{"formula": "wurtzite aluminum nitride", "sg": "P63mc", "case": "germanium-on-aluminum substitution, charge 0, spin 1/2, about Cs symmetry, nucleus: Al with 4 N at 1.89 to 1.90 Å, 5.22 Å from the atom with the most spin, mean of 2 alike", "xc": "r²SCAN on HSE06 geometries", "remark": "this charge is never the stable one; the isotropic part lacks core polarization", "isotropic ²⁷Al hyperfine coupling a [MHz]": 11.0, "axial ²⁷Al hyperfine coupling b (A∥ = a + 2b) [MHz]": 0.40}
{"formula": "ZrO2 (zirconia)", "sg": "Pca21", "case": "nitrogen-on-oxygen substitution, site 4a, local environment Zr: 3, O: 1, mean bond length at the site 2.23 Å", "xc": "DFT-r2SCAN", "Bader charge of the N atom (defect charge +5) [e]": 0.37, "Bader charge of the N atom (defect charge +4) [e]": 0.05, "Bader charge of the N atom (defect charge +3) [e]": -0.26, "Bader charge of the N atom (defect charge +2) [e]": -0.51, "Bader charge of the N atom (defect charge 0) [e]": -1.26, "Bader charge of the N atom (defect charge -1) [e]": -1.65}
{"formula": "monoclinic hafnium oxide", "sg": "P21/c", "case": "carbon-on-oxygen substitution, within the RTA at 300 K, 1×10²⁰ cm⁻³ defects of net charge +4, carbon displaced on relaxation to a quasi-interstitial position by the empty threefold oxygen site, scattering by free electrons and holes omitted", "xc": "PBEsol (partly with r²SCAN force constants) + T-matrix and Boltzmann transport", "remark": "the same calculation in r2SCAN missed its lab check on dopants that give free carriers; the defect's scattering is probably a little low; the host's anharmonic force constants fit less well than usual", "phonon frequency (below which 50% of the heat is carried) [THz]": 2.0, "phonon mean free path (below which 50% of the heat is carried) [nm]": 31}
{"formula": "electron-attachment-induced cleavage of vapor-phase TiCl4(OH2) into neutral TiCl3(OH2) and the atomic chlorine anion", "xc": "r²SCAN-D4//ωB97X-D3(BJ)", "remark": "not checked against measurements", "thermochemical threshold energy at 0 K [eV]": 0.09}